At the r2SCAN level, NASICON-type KSn2(PO4)3 shows a me* of 0.55 m0.
At the r2SCAN level, RbYO2 (space group R-3m) shows a me* of 0.60 m0.
At the r²SCAN+U level, BiCoVO5 (space group P-1) shows a me* of 5.20 m0.
At the r²SCAN+U level, NaV2O4 (space group C2/c) shows a me* of 4.10 m0.
At the r²SCAN+rVV10 level, C2H6KN4O4P (space group Fdd2) shows a me* of 10.00 m0.
At the r²SCAN+U level, MoO(PO4) (space group Pnma) shows a me* of 1.60 m0.
At the r²SCAN+U level, Ca3V2Si3O12 (space group P-1) shows a me* of 15.00 m0.
At the r2SCAN level, FrIn(SO4)2 (space group C2/m) shows a me* of 0.66 m0.
At the r²SCAN+rVV10 level, Cs2Li2NpTe4 (space group C2/m) shows a me* of 5.70 m0.
According to r²SCAN+U, CsRb2MnO4 (space group I-42m) has a me* of 14.00 m0.
According to r2SCAN, CaMgZnF6 (space group P-31c) has a me* of 0.57 m0.
At the r2SCAN level, KWO2F3 (space group Imma) shows a me* of 4.20 m0.
At the r2SCAN level, BaRuO4 (space group P21/c) shows a me* of 18.00 m0.
According to r²SCAN+rVV10, Ag2PdAuCl6 (space group P1) has a me* of 14.00 m0.
At the r²SCAN+rVV10 level, C9H14Cl6N2O4 (space group P21) shows a me* of 3.30 m0.
At the r2SCAN level, Rb3LuSb2O6 (space group P-3m1) shows a me* of 0.84 m0.
According to r²SCAN+U, SmErCr2O8 (space group F222) has a me* of 4.10 m0.
According to r2SCAN, BaCa2MgSi2O8 (space group P-3m1) has a me* of 0.46 m0.
At the r2SCAN level, In12Ga4Rh2O15 (space group Pmn21) shows a me* of 0.71 m0.
According to r2SCAN, TlCuPaS3 (space group Cmcm) has a me* of 6.00 m0.
According to r²SCAN+rVV10, Cs4HSeBr (space group I4mm) has a me* of 0.43 m0.
At the r²SCAN+U level, Mn5OF11 (space group P1) shows a me* of 3.50 m0.
At the r2SCAN level, CsSe2IO8 (space group C2/m) shows a me* of 0.82 m0.
At the r2SCAN level, Rb2Na4P6O18·6H2O (space group P-1) shows a me* of 0.53 m0.